Simulation summary

Q: What does r2SCAN+rVV10 give for C₆H₁₆Cu₂F₄N₂O₆P₂ in P2₁/c?
A: The mean Bader basin volume V_Bader of F is 15.6 Å3.